Crystal; Space group; Functional; Incompressibility [GPa]
ScYN₂; No. 123; PBEsol; 186
La₂PN; No. 123; optB88-vdW; 84